La2IrAg (P2_1/m); AM05 (remark: doubtful: it includes the strain energy of another functional's geometry); formation energy from the elements: -0.48 eV atom⁻¹
CsRbLi2ZrSe4 (P2); PBEsol; computed Eg: 2.42 eV
FrLiZnTeSe (C222_1); r2SCAN; electron effective mass: 0.19 m_e
Ta2ZnAl (Amm2), +1% biaxial strain in the (001) plane; HSE06; computed Eg: 0.00 eV
SrPb5Te6 (C2/m); MS-B86bl; computed Eg: 1.15 eV
In3GaP4 (R-3m); r2SCAN; mean atomic volume: 19.7 Å^3/atom
Ga2GeSe (I-42d), at 4 GPa; r2SCAN (remark: without LO-TO splitting); ω_max(Γ): 315 cm-1
Heusler HfPd2Al; PBEsol+DMFT; largest lasting magnetic moment of any d shell in the paramagnetic regime: 0.022 Bohr magnetons; maximum equal-time d-shell moment: 0.784 Bohr magnetons; ratio of the quasiparticle effective mass to the band mass: 1.014